r2SCAN gives Mg2PdGa3 [P63/mmc] a mean atomic volume of 16.8 Å³/atom. WC gives GaBAs2 [I-42d, #122] a theoretical largest spacing between adjacent energy levels near the Fermi level of 0.800 eV and a theoretical energy gap between occupied and unoccupied states of 0.800 eV. r2SCAN gives a 2D sheet of MnGeSe4 [P2/m, #10] (1 layer) (remark: doubtful: it includes the strain energy of another functional's geometry) a heat of formation of -0.40 eV atom⁻¹. PBEsol+DMFT gives a neutral missing copper atom in Al2CuMo [P4/mmm, #123] (32-atom cell) a largest screened d-shell local moment in the paramagnetic phase of 0.365 Bohr magnetons and a largest equal-time local magnetic moment of any d shell of 1.724 Bohr magnetons. PBEsol predicts that a vanadium dopant on a silicon site in rutile-type SiO2 (1 in 16) has a net spin magnetisation per cell of 1 Bohr magnetons and a maximum spin magnetic moment on a single atom of 0.830 Bohr magnetons. r2SCAN gives Au substituting for Ag (site 2 of 3) in Ag2Cu [P-3m1] (1 in 24) a DOS within ~0.4 eV of E_F of 0.270 states/eV per atom. r2SCAN+D3(BJ)-ATM+SOC gives CuIrCa4 [C2/c, #15] (remark: doubtful: it includes the strain energy of another functional's geometry) a heat of formation of -0.20 eV atom⁻¹. PBEsol predicts that the (010) face of CuCo2Ru3 [Amm2, #38] (5.2 Å film) has a mean nearest-neighbor separation of 2.429 angstrom, an extent of the slab's atomic coordinates along the surface normal of 3.912 angstrom and a smallest interatomic separation of 2.372 angstrom. vdW-DF-C09 predicts that GaLuB2O5N [P1, #1] (close pair) (remark: doubtful) has a net spin magnetisation per cell of 0.304 Bohr magnetons and a maximum spin magnetic moment on a single atom of 0.129 Bohr magnetons. r2SCAN+D3(BJ)-ATM gives the (001) face of Au2RbPSe4 [I222, #23] (13.1 Å film) a surface energy of 0.24 J/m². PBEsol+DMFT predicts that Ni2PtCo3Fe6 [P4/mmm, #123] has a largest screened d-shell local moment in the paramagnetic phase of 2.223 Bohr magnetons and a largest equal-time local magnetic moment of any d shell of 2.596 Bohr magnetons. HSE06 gives Ba2ScBiO2Te3 [Cm] a theoretical band-gap energy of 2.54 eV. PBEsol predicts that Li2GeF6 [P42/mnm, #136] has a heat of formation of -2.76 eV atom⁻¹. PBEsol predicts that ZnHf2N [R-3m, #166] has a mean atomic volume of 15.1 Å³/atom. r2SCAN predicts that the (100) face of GaNi2Pt [I-4m2, #119] (3.7 Å film) has a theoretical band-gap energy of 0.00 eV. r2SCAN gives Zn3Cu2PdScHf2 [Amm2, #38] (remark: doubtful: it includes the strain energy of another functional's geometry) a heat of formation of -0.36 eV atom⁻¹.